Computed values

With rev-vdW-DF2//r2SCAN+rVV10, we obtain for the reaction O-Co(C5H5)* + N2H4 → O-Co(NHNH2)* + CpH (co-reactant's ligand exchange; following O-H* + CoCp2 → O-Co(C5H5)* + CpH; the grafted Co is bonded to one O and one OH of the surface) on α-cristobalite SiO2(101) with 4.9 single silanols per nm² (1.63 nm² cell) (remark: r2SCAN+rVV10 missed its lab check on barriers; a lower path may exist; a spin crossing wasn't calculated; the reference surface isn't in its lowest form) an activation barrier relative to the adsorbed state of 1.34 eV and a backward barrier from the adsorbed products of 0.67 eV.

Calculations on an uncharged 180° domain wall in the SnS-prototype PbGeTe2 monolayer with germanium and tellurium above and lead and tellurium below (two domain walls in 6 unit cells, started at a row with the metal on top) with LDA (remark: not checked against measurements; the wall may be at a saddle, and functionals differ widely) yield a domain wall energy (negative if stripe domains are favored) of 24.76 meV/Å and a peak polar displacement between the walls normalised to that of the uniformly polarised layer of 0.91.

With LAK on r2SCAN geometries, we obtain for a Zn atom (bonded to 4 O; 3.72 Å from the defect) at interstitial H (charge -1; as a hydroxyl; nearest metals Zn at 2.1 Å, Zn at 2.3 Å, Zn at 2.4 Å, In at 2.5 Å and In at 2.7 Å) in amorphous In-Ga-Zn oxide (In:Ga:Zn = 2:1:3) (remark: such values missed their lab check; a learned potential made the glass; the structure isn't a minimum in HSE06; metals trap two of the electrons, and in HSE06 such forms are almost never as stable as charge +1; includes a lasting rearrangement of the glass) a ⁶⁷Zn quadrupole coupling constant (C_Q) of 16.0 MHz.

With transition-state theory on r2SCAN+rVV10, we obtain for a single W adatom on two layers of pseudomorphic Ag on W(110) (remark: not checked against measurements; a lower site may have been missed; the adatom is metastable, as it's lower once it enters or rearranges the surface; a lower route may have been missed; the added element's arrangement is assumed; the prefactor is assumed, and may be tenfold off) an exchange frequency per pathway with a surface atom at 25 °C of 0.69 s⁻¹, an exchange frequency per pathway with a surface atom at 100 °C of 220 s⁻¹, an exchange frequency per pathway with a surface atom at 250 °C of 150000 s⁻¹ and an exchange frequency per pathway with a surface atom at 400 °C of 5.9e+06 s⁻¹.